First-principles data

* amorphous-phase InGaZnO4, nearest metal to an H on metal at interstitial H (charge -1): LAK on r2SCAN geometries (remark: such values missed their lab check; a learned potential made the glass; some sites aren't minima in HSE06; some sites include a lasting rearrangement of the glass; most sites probably have a lower form) site-averaged magnitude of the ⁷¹Ga NMR quadrupolar coupling C_Q (18 such Ga sites) 19.4 MHz, ⁷¹Ga nuclear quadrupole coupling constant C_Q (smallest absolute value, 18 sites with Ga in that position) 6.7 MHz, maximum absolute ⁷¹Ga quadrupolar coupling constant C_Q among 18 sites where that atom is Ga 37.0 MHz, 1σ site-to-site scatter of the unsigned ⁷¹Ga quadrupole coupling C_Q (e²qQ/h) for 18 sites where the atom in question is Ga 9.1 MHz, mean ⁷¹Ga NQCC magnitude C_Q, averaged over the 8 sites bonded to 4 O and 1 H 22.0 MHz
* amorphous In-Ga oxide (In:Ga = 1:2), nearest metal to an H on metal at an O vacancy holding two H (charge 0): HSE06 on r2SCAN geometries (remark: such values missed their lab check; a learned potential made the glass; some sites include a lasting rearrangement of the glass) site-averaged magnitude of the ⁷¹Ga NMR quadrupolar coupling C_Q (15 such Ga sites) 29.7 MHz, ⁷¹Ga nuclear quadrupole coupling constant C_Q (smallest absolute value, 15 sites with Ga in that position) 16.5 MHz, maximum absolute ⁷¹Ga quadrupolar coupling constant C_Q among 15 sites where that atom is Ga 44.0 MHz, 1σ site-to-site scatter of the unsigned ⁷¹Ga quadrupole coupling C_Q (e²qQ/h) for 15 sites where the atom in question is Ga 8.9 MHz, mean ⁷¹Ga NQCC magnitude C_Q, averaged over the 6 sites bonded to 3 O and 1 H 30.9 MHz, mean ⁷¹Ga NQCC magnitude C_Q, averaged over the 9 sites bonded to 4 O and 1 H 28.8 MHz